[HSE06] Ti2Ir3Ga (P4/mmm): DOS within ~0.2 eV of EF = 0.672 states/eV per atom
[r2SCAN] TiRuCoP2 (I-4m2): DOS within ~0.2 eV of EF = 0.489 states/eV per atom, ħω_p (directional average) = 4.128 eV, free-carrier plasma energy in the ab plane = 3.487 eV, bare c-axis plasma frequency ωp,c = 5.177 eV, ⟨ρλ⟩ (orientational average) = 12.45 10⁻¹⁶ Ω m², resistivity–mean free path product in the basal plane = 16.24 10⁻¹⁶ Ω m²
[PBEsol] TaNi2Si2 (I4/mmm), at 10 GPa: DOS within ~0.2 eV of EF = 0.493 states/eV per atom
[HSE06] TaWB (Cmcm): DOS within ~0.2 eV of EF = 0.231 states/eV per atom
[r2SCAN+rVV10] 1T-PdSe2 (P-3m1): DOS within ~0.2 eV of EF = 0.383 states/eV per atom, ⟨vF⟩ = 5.489 10⁵ m/s
[optB86b-vdW] BaYTe2 (P4/mmm): DOS within ~0.2 eV of EF = 0.464 states/eV per atom, ⟨vF⟩ = 5.902 10⁵ m/s
[PBEsol] TaPt2Ag (P4/mmm): DOS within ~0.2 eV of EF = 0.609 states/eV per atom, ⟨vF⟩ = 4.208 10⁵ m/s, ħω_p (directional average) = 4.607 eV, free-carrier plasma energy in the ab plane = 4.672 eV, bare c-axis plasma frequency ωp,c = 4.474 eV, ⟨ρλ⟩ (orientational average) = 11.47 10⁻¹⁶ Ω m²
[PBEsol] HfTa3Ga2N2 (P3m1): DOS within ~0.2 eV of EF = 0.479 states/eV per atom
[N12] TiZrMo2Si2 (I4mm): DOS within ~0.2 eV of EF = 0.578 states/eV per atom
[LDA] CoNiAgIr (Pmm2), ε_[010] = -0.5%, uniaxial: DOS within ~0.2 eV of EF = 1.474 states/eV per atom, ⟨vF⟩ = 1.926 10⁵ m/s, DOS spin polarization near EF = -38.11 %, largest local magnetic moment (spin contribution) = 1.558 μB
[WC] LaTi2InC (P4/mmm): DOS within ~0.2 eV of EF = 0.926 states/eV per atom, DOS spin polarization near EF = 16.60 %, largest local magnetic moment (spin contribution) = 0.206 μB
[optB88-vdW] FeCr2S4 (C2/m), -2.4% biaxial strain in the (001) plane, other dimensions held: DOS within ~0.2 eV of EF = 0.656 states/eV per atom
[LAK] HgCu (P-6m2): DOS within ~0.2 eV of EF = 0.326 states/eV per atom
[PBEsol] ZrTaAlC (P-6m2): DOS within ~0.2 eV of EF = 0.385 states/eV per atom, VRH shear modulus G = 109.4 GPa, Young's modulus E in the Hill approximation = 269.5 GPa, total-energy difference E − E_P63mc = 9.34 meV per atom, Poisson's ratio (Voigt–Reuss–Hill average) = 0.232, polycrystalline longitudinal sound velocity = 6.108 km s⁻¹
[LAK] ZrTa2N (P4/nmm): DOS within ~0.2 eV of EF = 0.576 states/eV per atom
[LDA (VWN)] Zr2S2SeTe (P3m1): DOS within ~0.2 eV of EF = 0.252 states/eV per atom
[mBEEF] Zr2VC3 (P-3m1), keeping the Ta2VC3 lattice: DOS within ~0.2 eV of EF = 0.347 states/eV per atom
[optB88-vdW] LaPt4Al3 (R-3m), (11-20)-plane biaxial strain: +2.25%: DOS within ~0.2 eV of EF = 0.275 states/eV per atom
[GAM] ZrWSi (Ima2): DOS within ~0.2 eV of EF = 0.532 states/eV per atom, ħω_p (directional average) = 2.761 eV, ⟨ρλ⟩ (orientational average) = 24.71 10⁻¹⁶ Ω m²
[vdW-DF3-opt1] HfZr2S3Te3 (Cm): DOS within ~0.2 eV of EF = 0.184 states/eV per atom
[rMS-RPBEl] MoN (P6_3/mmc), (10-10)-plane biaxial strain: +1.2%: DOS within ~0.2 eV of EF = 0.368 states/eV per atom, E_strained − E_unstrained = 6.409 meV per atom, mean in-plane normal stress in the tension-positive convention = 8.874 GPa
[LDA (VWN)] ordered HgS0.25Se0.75 (R-3m) (remark: doubtful): DOS within ~0.2 eV of EF = 0.474 states/eV per atom
[r2SCAN+rVV10] Si3Te4 (R-3m) (remark: doubtful): DOS within ~0.2 eV of EF = 0.390 states/eV per atom
[HSE06] ZnSc2O (R3m): DOS within ~0.2 eV of EF = 0.565 states/eV per atom, ⟨vF⟩ = 3.362 10⁵ m/s